Calculated properties

We ran r2SCAN+D3(BJ) on the (100) surface of VMoRu [P4/nmm] (6.0 Å film) and found that its work function Φ is 3.88 eV.
When neutral antisite nickel on the cobalt sublattice (11-fold site) in trigonal Fe2Co2PtNi [P3m1] (36-atom host supercell) is calculated with r²SCAN, the DOS within ~0.4 eV of E_F is 0.555 states/eV per atom, the electron spin polarization in an energy window around E_F is -55.09 %, the net spin magnetisation per cell is 62.22 Bohr magnetons and the max. atomic spin moment m_s is 3.141 Bohr magnetons.